Calculations on K2LaYO4 (#10) (+2.25% shear deformation between [010] and [001]) with vdW-DF3-opt2 yield a calculated smallest direct gap of 3.531 eV.

Calculations on Ca3SnF2 (Cmcm) (+0.8% biaxial strain in the (001) plane) with PBE0+SOC yield a calculated smallest direct gap of 2.066 eV.